{"compound": "C on O's site with added H near the interface of amorphous SiO₂ on amorphous InGaZnO₄ (model 2)", "system": "depth in a-InGaZnO₄ = 6.6 Å, relative to interface 1", "method": "HISS", "remark": "one site in one model; a metastable level in HSE06; the passivant doesn't stay bonded at the defect; the defect moves or rebonds away from this site; a nearby site is lower; a lower state of another sort isn't counted; includes a wider rearrangement of the stack; an unsure charge correction; its depth differs with its charge; the same calculation in HSE06 missed its lab check", "transition level above valence band of amorphous InGaZnO4 (+5/+4) [eV]": 2.01}